an extra Cs atom in amorphous Al2O3, charge +1, Fermi level at mid-gap, mean over cells' lowest sites by DD-PBE0 on r2SCAN geometries (remark: not checked against measurements; a learned potential made the glass; the glass settled further in some cells) → solution energy relative to an isolated Cs atom -1.19 eV
Cu (Fm-3m, no. 225), B bound to a monovacancy, B coordinated by 12 Cu, vacancy formation energy included, B from B2H6 releasing H2 by RPBE on rescaled r2SCAN geometries (remark: not checked against measurements) → heat of solution without zero-point correction 2.13 eV, ZPE-corrected solution energy (ZPE from r2SCAN) 1.72 eV
amorphous InGaZnO4, one H2O molecule, at one cell's lowest site, centred 2.05 Å from the nearest atom of the undisturbed glass, closest contact H to O 1.31 Å by r2SCAN on r2SCAN+rVV10 geometries (remark: not checked against measurements; a learned potential made the glass; bonds of the glass change; for the intact gas, which may also react with the glass) → binding energy of the dissolved species in the host (free gas as zero, negative if bound) -0.16 eV
a-SiOCN containing 11 at.% H (Si40O40N18C10H14 cell), one Ar atom, lowest-energy site in one cell, centered 2.87 Å from the nearest atom of the pristine glass, shortest contact Ar–H 2.86 Å by rev-vdW-DF2 on r2SCAN+rVV10 geometries (remark: not checked against measurements; the glass is a bond-switching model) → binding energy of the dissolved species in the host (free gas as zero, negative if bound) -0.23 eV
HfN (Fm-3m, no. 225), one F atom captured by the Hf monovacancy, vacancy creation plus F insertion beside 3 Hf and 4 N, HF dissociating to supply F and give off H2, removed Hf at the pure element's chemical potential by RPBE on rescaled r2SCAN geometries (remark: not checked against measurements) → heat of solution without zero-point correction 2.96 eV, ZPE-corrected solution energy (ZPE from r2SCAN) 2.93 eV
Rh (Fm-3m, no. 225), point defect S_i, most favorable position, S 6-fold coordinated by Rh, with respect to S in gaseous S2 by PBEsol on rescaled r2SCAN geometries (remark: not checked against measurements) → heat of solution without zero-point correction 1.19 eV, ZPE-corrected solution energy (ZPE from r2SCAN) 1.26 eV
hydrogenated amorphous carbon with 36 atomic percent hydrogen (simulated as C96H54), one CO2 molecule, lowest-energy site in one cell, centered 2.44 Å from the nearest atom of the pristine glass, shortest contact O–H 2.48 Å by r2SCAN+rVV10 (remark: not checked against measurements; the glass is a bond-switching model; for the intact gas, which may also react with the glass) → binding energy of the dissolved species in the host (free gas as zero, negative if bound) -0.45 eV, ZPE term in the dissolution energy 0.02 eV
isolated La atom dissolved in a-SiOₓ of composition x = 1.5, q = +1 e, Fermi level in mid-gap, arithmetic mean over the global-minimum sites of the cells by DD-PBE0 on r2SCAN geometries (remark: not checked against measurements; the glass is a bond-switching model) → solution energy relative to an isolated La atom -4.27 eV
a-SiO2 of ordinary density, built by bond switching, containing one interstitial Ga atom, q = +3 e, Fermi level in mid-gap, arithmetic mean over the global-minimum sites of the cells by r2SCAN+rVV10 on r2SCAN geometries (remark: not checked against measurements; the glass is a bond-switching model) → E_sol vs. bulk Ga 6.86 eV, solution energy relative to an isolated Ga atom 3.82 eV
added Zn atom in a-Al3O3N, q = +1 e, Fermi level in mid-gap, arithmetic mean over the global-minimum sites of the cells by HSE06 on r2SCAN geometries (remark: not checked against measurements; a learned potential made the glass; the glass settled further in some cells) → solution energy relative to an isolated Zn atom 0.88 eV
MoN (Pnma, no. 62), point defect Cu_Mo, Δμi ≤ 0 and vacancy E_f ≥ 0 as the only bounds on the rich limits, no limits from other compounds by PBEsol on r2SCAN geometries (remark: not checked against measurements; the perfect host can distort, which makes this less sure) → solution energy of Cu under Mo-rich conditions, relative to bulk Cu 2.08 eV, solution energy of Cu under N-rich conditions, relative to bulk Cu 1.01 eV
Ni3Si (Pm-3m, no. 221), point defect N_i, lowest-energy site, N coordinated by 6 Ni, N from NH3 with H2 released by PBEsol on rescaled r2SCAN geometries (remark: not checked against measurements) → heat of solution without zero-point correction 2.87 eV, ZPE-corrected solution energy (ZPE from r2SCAN) 2.50 eV
glassy HfSiO4, one H2 molecule, lowest-energy site in one cell, centered 2.56 Å from the nearest atom of the pristine glass, shortest contact H–O 2.45 Å by rev-vdW-DF2 on r2SCAN+rVV10 geometries (remark: not checked against measurements; a learned potential made the glass) → binding energy of the dissolved species in the host (free gas as zero, negative if bound) -0.20 eV
W (Im-3m, no. 229), Cl bound to a monovacancy, Cl coordinated by 9 W, vacancy formation energy included, Cl from HCl releasing H2 by PBEsol on rescaled r2SCAN geometries (remark: not checked against measurements) → heat of solution without zero-point correction 4.76 eV, ZPE-corrected solution energy (ZPE from r2SCAN) 4.75 eV
an extra Ni atom in amorphous Al2O3, charge +2, Fermi level at mid-gap, mean over cells' lowest sites by HSE06 on r2SCAN geometries (remark: not checked against measurements; a learned potential made the glass; the glass settled further in some cells) → solution energy relative to an isolated Ni atom -2.94 eV
Ti (P63/mmc), B trapped at a vacancy, B next to 12 Ti, including the vacancy's formation, B taken from α-rhombohedral B by r2SCAN+rVV10 on rescaled r2SCAN geometries (remark: not checked against measurements) → heat of solution without zero-point correction 0.82 eV